DFT results

Within r2SCAN, Mn₄Ge (space group I4/m, #87) is found to have a net spin moment of 0.00 Bohr magnetons per atom.

Sr₄SiSe₂ (space group Pnma, #62) was studied in r2SCAN, where its net spin moment equals 0.00 Bohr magnetons per atom.

Within r2SCAN+rVV10, NiCu2GeP4 (space group Cm) is found to have a net spin moment of 0.00 Bohr magnetons per atom.

Within r2SCAN+rVV10, Gd₂SnO₅ (space group P2₁2₁2₁, #19) (remark: the magnetic order is undecided) is found to have a net spin moment of 0.00 Bohr magnetons per atom.

CuMg₂InSe₄ (space group I4̄, #82) was studied in r2SCAN+rVV10, where its net spin moment equals 0.00 Bohr magnetons per atom.

ClF₅ (chlorine pentafluoride) (space group Pnma, #62) was studied in r2SCAN, where its net spin moment equals 0.00 Bohr magnetons per atom.

Within r2SCAN, MoCrB4 (space group R3m) is found to have a net spin moment of 0.00 Bohr magnetons per atom.

K₂CoP (space group Amm2, #38) was studied in PBEsol, where its net spin moment equals 0.00 Bohr magnetons per atom.

Within r2SCAN, TlCuO2 (space group R-3m) is found to have a net spin moment of 0.00 Bohr magnetons per atom.

Ca₃LaAlAs₄ (space group Pnnm, #58) was studied in r2SCAN, where its net spin moment equals 0.00 Bohr magnetons per atom.

Within r2SCAN, Cs2EuO2 (space group P-3m1) (remark: the magnetic order is undecided) is found to have a net spin moment of 1.30 Bohr magnetons per atom.

Within r2SCAN, AgTiVO₅ (space group Pmn2₁, #31) is found to have a net spin moment of 0.00 Bohr magnetons per atom.